- WTa7 (P2/m): PET-OMat-S (machine-learned potential) shear modulus (Hill average) 39.70 GPa, Young's modulus (Hill average) 111.5 GPa, Poisson's ratio (Hill average) 0.405, longitudinal speed of sound in a polycrystal 3.846 km/s, transverse speed of sound in a polycrystal 1.539 km/s, elastic Debye temperature 198.2 K